Calculated properties

[r2SCAN+rVV10] β-ZrF4 (-111) surface, ligand transfer F* + SiBr4 → Br* + SiFBr3, which hands Br to a top Zr atom (originally bonded to 6 F), 1.80 nm² supercell: Bader charge of the reacting Zr atom at the transition state = 2.83 e, Bader charge of the reacting F atom at the transition state = -0.86 e, Bader charge of the reacting Si atom at the transition state = 2.74 e, Bader charge of the reacting Br atom at the transition state = -0.54 e